First-principles data

According to LC-ωPBE-D3(BJ)/SMD//B3LYP-D4, the aqueous cleavage of the Ge-Ge bond of GeH(GeH3)2-GeH3 (a cluster model of germanium) by HF2⁻ with NH4⁺ (3 further explicit waters, etchant at 1 mol/L, its parts already together, direct path with no adduct) (remark: this method missed its lab check) has a relative Gibbs energy of the pre-reactive complex (25 °C, separated reactants as zero) of 18.5 kJ/mol, a relative Gibbs energy ΔG of the intermediate (bond cleaved, incoming group bound to the central atom, 25 °C, separated reactants as zero) of 171.0 kJ/mol and a G_rel of the product complex (25 °C, reference: infinitely separated reactants) of 47.8 kJ/mol. At the transition-state theory with Eckart tunneling on ωB97M-V//ωB97X-D3(BJ) level, the protonolysis reaction Sn(CH₃)(NH₂)₃(g) + NH₃(g) → Sn(NH₂)₄(g) + CH₄(g) (remark: this method missed its lab check on rates) shows a log10 of the per-collision reaction probability at 100 °C in the high-pressure limit of -26.1, a log10 of the per-collision reaction probability at 200 °C in the high-pressure limit of -21.8, a log10 of the per-collision reaction probability at 300 °C in the high-pressure limit of -18.9 and a log10 of the per-collision reaction probability at 400 °C in the high-pressure limit of -16.9. According to LAK ΔSCF on r2SCAN geometries, an In atom (neighbours O at 2.10, 2.12, 2.16, 2.17, 2.18 and 2.37 Å; nearest metal Zn at 3.14 Å) in indium zinc oxide (amorphous, 5 In per 1 Zn) (sample 6, generated by quenching, no defect introduced) (remark: not checked against measurements; a learned potential made the glass) has an In 3d chemical shift in binding energy, referenced to the average of all In sites in the defect-free film of -0.38 eV. At the r2SCAN ΔSCF level, the Cl-Ca pair (Cl_O–Ca_Zr) in m-zirconia (charge -1, on the O site with 3 Zr at 2.05 to 2.16 Å, atom: Ca with 6 O at 2.21 to 2.44 Å and 1 Cl at 2.66 Å, part of the defect) (remark: such values missed their lab check, which had only other elements) shows a Ca 2p core-level binding energy shift relative to substitutional Ca on the Zr site in charge state -2 of 0.50 eV, an initial-state contribution to the Ca 2p core-level shift relative to substitutional Ca on the Zr site in charge state -2 of 0.55 eV and a final-state contribution to the Ca 2p core-level shift relative to Ca on the Zr site in charge state -2 of -0.05 eV. At the HISS level, a Cl dopant on an O site in alpha-alumina (space group R-3c) (net spin moment: 1 μB for charge 0, 0 μB for charge -1) (remark: one charge is never the lowest (negative U); such values missed their lab check) shows a relaxation energy in charge state 0, from the equilibrium geometry of charge state -1 of 2.05 eV, a Huang–Rhys factor on the q = 0 potential energy surface, starting from the q = -1 structure of 35, an effective harmonic phonon energy of the q = 0 potential energy curve in the 0/-1 configuration coordinate diagram of 53 meV, a relaxation energy in charge state -1, from the equilibrium geometry of charge state 0 of 1.86 eV, a Huang–Rhys factor on the q = -1 potential energy surface, starting from the q = 0 structure of 29 and an effective harmonic phonon energy of the q = -1 potential energy curve in the 0/-1 configuration coordinate diagram of 59 meV. At the DFT-r2SCAN level, one impact of a neutral 50 eV Ar atom on fluorinated monoclinic HfO₂(-111) at a coverage of 18.3 F nm⁻² (perpendicular impact 0.1 Å from the topmost atom (F), trajectory 0.08 Å from F at +1.8 Å relative to the top and 0.69 Å from Hf at the top, substrate T = 0 K, at the time of greatest force on the projectile) (remark: not checked against measurements; one trajectory, not a mean) shows a relative potential energy (reference: substrate at rest, projectile far from the surface) of 22.82 eV. According to r2SCAN molecular dynamics, the S knock-on in molybdenum disulfide (2H polytype, coordination 3 to Mo, 150-atom box at 0 K, r2SCAN+rVV10-relaxed lattice, recoil direction about 3° from [0001], 47° away from a neighbour bond, impact parameter 0.2 Å relative to the S atom 3.1 Å ahead) has a maximum displacement of the primary knock-on atom after a recoil of 6.91 eV of 0.85 Å, a maximum displacement of the primary knock-on atom after a recoil of 11.9 eV of 1.17 Å, a maximum displacement of the primary knock-on atom after a recoil of 17.2 eV of 1.87 Å, a maximum displacement of the primary knock-on atom after a recoil of 20.6 eV of 2.04 Å, a maximum displacement of the primary knock-on atom after a recoil of 24.8 eV of 2.59 Å and a maximum displacement of the primary knock-on atom after a recoil of 29.7 eV of 2.99 Å. According to harmonic transition-state theory on r2SCAN+rVV10//rev-vdW-DF2, the reaction MoCp2Cl2* → Mo(cyclo[CCHCHCHCH])CpCl2* + H* on Mo(110) precovered with 24.0 B per nm² (1.75 nm² surface supercell) (remark: the same calculation in rev-vdW-DF2 missed its lab check on clean surfaces' barriers; the barrier may be too high, as the path starts above the reactants' lowest state; the search may have missed a lower arrangement of the layer; may be too fast, as any rise to the separated fragments isn't counted; further bonds break past the saddle) has a log10(k1/s⁻¹), forward step, T = 200 °C of -2.1, a log10(k1/s⁻¹), forward step, T = 300 °C of 0.5, a log10(k1/s⁻¹), forward step, T = 400 °C of 2.4 and a log10 of the reactive sticking coefficient at 300 °C of -0.2. At the HISS level, a Ga DB backed by three N atoms near the interface of SiO₂ with the polar faces of Al₀.₂₅Ga₀.₇₅N (0.6 Å into the Al0.25Ga0.75N from interface 1, the metal face, (0001), of Al0.25Ga0.75N against SiO2, total charge 0, reaction: among the atoms of Ga• + HCl, a step that breaks Ga-Cl, Ga-H, Ga-O and Cl-H and forms Al-Cl and O-H) (remark: one path at one site in one model; not checked against measurements) shows a reaction energy of -0.99 eV. At the rev-vdW-DF2 level, a bilayer of boron phosphide on WSSe (Se-W-S from the bottom) in AbA Ab stacking (anion positions in capital letters, lowest plane first, strained to remove the lattice mismatch) (remark: not checked against measurements) shows a potential step (top vacuum minus bottom vacuum) of -642.9 mV. According to rev-vdW-DF2, H3SiNMe2 adsorbed on the clean Nb(110) surface (adsorbed as the whole molecule, 0.81 per square nanometre) (remark: at best metastable, as a reacted form is lower in r2SCAN+rVV10) has a d_min(Si_ads-Nb_surf) of 2.64 Å. According to HSE06-D3(BJ)//r2SCAN+rVV10, the etch step (*Si)2(*SiH)SnH + H(g) → (*Si)2SnH2 + *SiH• (H• breaking the Sn-Si dimer bond, from the Sn side; Sn in place of the reacting Si atom) on H-terminated Si(100)-(2×1) (one H per dimer atom) (1.18 nm² supercell) (remark: its k-points omit Γ, so the gap may be too wide) has a calculated gap between the highest occupied and lowest unoccupied levels of the thin slab before reaction, including surface states of 2.08 eV, a highest occupied level of the slab relative to the vacuum level before reaction of -5.39 eV, a lowest unoccupied level of the slab relative to the vacuum level before reaction of -3.31 eV and a calculated electronic gap of the thin slab model with surface-bound products, counting surface states of 1.71 eV. At the PBEsol on r2SCAN+rVV10 geometries level, a free-standing (010) film of 6 cation layers cut from polar orthorhombic (Pca21) Hf0.5Zr0.5O2 (polar axis c, Hf and Zr in alternate planes, 2×1 cell, bare, doped with 2 La for Hf and 1 O vacancy per 53 Å² cell, dopants in the second cation layer) (remark: not checked against measurements; includes a move of the O vacancy to the surface) shows an E_sol (from h-La₂O₃, releasing m-HfO₂) of -0.021 eV per La and a doping-induced change in the vacuum level difference (dopant-side surface minus opposite surface) of -0.67 eV. At the RPBE level, S diffusion along the Rh(111)/Si-terminated 3C-SiC(111) coincidence interface (4:3 lattice match, 30° rotation, strains of 0.7% and 0.7% in SiC) (remark: the same calculation in r2SCAN missed its lab check; an idealized interface) shows a sum of migration energy along [-101] and any defect formation energy of 1.75 eV, a sum of migration energy along [1-21] and any defect formation energy of 1.75 eV, an activation energy in the easiest direction minus the bulk value of -0.33 eV and a difference between grain-boundary and bulk activation energies plus segregation energy (lowest-barrier direction) of -0.96 eV. According to PBE0-D3(BJ)/SMD//B3LYP-D4, acid attack by aqueous H₃O⁺ on the silicon nitride model cluster Si(NH₂)₂(OH)-NHSiH₃ with hydrolysis of its Si–N bond (plus 2 explicit H2O, etchant conc. 1 M, proceeding associatively) (remark: this method missed its lab check) has a relative Gibbs energy of the pre-reactive complex (25 °C, separated reactants as zero) of -36.2 kJ/mol, a relative Gibbs energy of TS1 (Si-O formation, 25 °C, separated reactants taken as zero) of -11.6 kJ/mol, a relative Gibbs energy of intermediate 1 (adduct, 25 °C, separated reactants = 0) of -23.9 kJ/mol, a ΔG(separated reactants → TS2) at 25 °C with 3 H transfers in TS2 of -19.1 kJ/mol, a ΔG of the second intermediate vs. separated reactants (adduct, 25 °C) of -79.1 kJ/mol and a G(INT3, adduct) − G(separated reactants) at 25 °C of -36.8 kJ/mol. At the DFT-HSE06 level, a Si dopant on a S site in CdI2-type hafnium disulfide (remark: this charge state isn't settled) shows a nearest-neighbour Si–S distance, charge state +4 of 2.14 Å, an off-center distance of the Si dopant, charge state +4 of 1.97 Å, a nearest-neighbour Si–S distance, charge state +3 of 2.18 Å, an off-center distance of the Si dopant, charge state +3 of 1.94 Å, a nearest-neighbour Si–S distance, charge state +2 of 2.24 Å and an off-center distance of the Si dopant, charge state +2 of 1.62 Å. At the LAK on r2SCAN geometries level, a Ga atom (bonded to 4 O at 1.83 to 1.86 Å) in amorphous oxide with a metal composition of In:Ga:Zn = 4:1:1 (sample 7, generated by quenching, no defect introduced) (remark: such values missed their lab check; a learned potential made the glass) shows a ⁷¹Ga quadrupolar coupling constant C_Q of 6.8 MHz. At the DFT-r2SCAN level, layered hexagonal (held flat) AlN with Mg on 25% of the cation sites and Hf on 25% of the cation sites, with the dopants filling whole columns along c (Al₂₄Mg₁₂Hf₁₂N₄₈ supercell, cell shape and volume relaxed to zero stress) (remark: not checked against measurements) shows an a lattice parameter of 3.456 Å and a lattice constant c of 4.413 Å. At the DFT-r2SCAN level, a Ga atom (bonded to 4 O; 3.79 Å from the defect) at interstitial H (charge +1; as a hydroxyl; nearest metals Ga at 2.5 Å, In at 2.7 Å, Ga at 2.9 Å, In at 3.1 Å and Zn at 3.1 Å) in melt-quenched amorphous InGaZnO₄ (quench rate 3 K/ps) (remark: not checked against measurements; a learned potential made the glass; without the cell's charged background, about 0.2 eV higher per unit of positive charge; with the core hole its sign may differ) shows an initial-state Ga 1s core-level binding energy shift relative to the Ga average in the defect-free film of 0.04 eV and a Ga 1s binding energy shift in the initial-state approximation, relative to the same atom without the defect of 0.13 eV. According to DFT-r2SCAN, an O atom (bonded to 2 In and 1 Ga; 3.52 Å from the defect) at interstitial H (charge +1; as a hydroxyl; nearest metals Zn at 2.2 Å, In at 2.4 Å, In at 2.6 Å, Ga at 2.6 Å and In at 2.9 Å) in amorphous oxide with a metal composition of In:Ga:Zn = 3:1:1 (remark: not checked against measurements; a learned potential made the glass; without the cell's charged background, about 0.2 eV higher per unit of positive charge; with the core hole its sign may differ) has an initial-state O 1s core-level binding energy shift relative to the O average in the defect-free film of 0.14 eV and an O 1s binding energy shift in the initial-state approximation, relative to the same atom without the defect of 0.32 eV. According to r2SCAN+rVV10, a shorted capacitor of polar (Pca21) Hf0.5Zr0.5O2 (001) between Si-ended CoSi2(001) electrodes (8 cation planes thick, ordered alloy, fluorite-type CoSi2 strained to fit the film, abrupt single-domain model, polarization counted from cubic fluorite, with 1/2 H added for each outermost cation at its top interface, polarized toward the top interface, at the interface that the polarization points toward) (remark: not checked against measurements; the electrode is strained by up to 5.1%) has a greatest out-of-plane protrusion of the film's O atoms past its interfacial cation layer of 0.69 Å. According to r2SCAN+rVV10//rev-vdW-DF2, the reaction 7 Al(C2H5)3(g) + ZrCl4(g) → ZrAl3(s) + 4 Al(C2H5)2Cl(g) + 13 C2H4(g) + 13/2 H2(g) (remark: this method missed its lab check, putting depositions too far uphill) has a ΔE_elec of reaction of 11.58 eV, a reaction Gibbs energy at 200 °C with all gaseous species at partial pressures of 1 bar of 0.39 eV, a reaction Gibbs energy at 300 °C with all gaseous species at partial pressures of 1 bar of -1.56 eV and a reaction Gibbs energy at 400 °C with all gaseous species at partial pressures of 1 bar of -3.51 eV. At the DFT-r2SCAN level, InSb (F-43m) with Te replacing 1.56% of the Sb atoms (2.3×10²⁰ cm⁻³) (ordered neutral dopants, r2SCAN+rVV10 lattice parameters of the pristine host, spin-orbit coupling neglected) (remark: not checked against measurements) shows a doped-to-undoped band velocity ratio at the Fermi surface, corrected for supercell band folding of 0.98, a Bloch character of the unfolded band at the Fermi energy of 98 %, a fraction of the band's weight on tellurium at the Fermi surface of 1.2 % and a host band weight on the substitution site before doping (at the Fermi surface) of 0.7 %. At the DFT-PBEsol level, the band of the symmetric Si-C stretch of CH3 bonded to Si (one mode per cell) at the reacting site after the step SiMe3(NMe2) → SiMe3* + NMe2* on bare Ag(111) (1.2 nm² cell) (remark: such values missed their lab check in r2SCAN+rVV10; the product may have lower forms) shows a harm. freq. of 597 cm-1.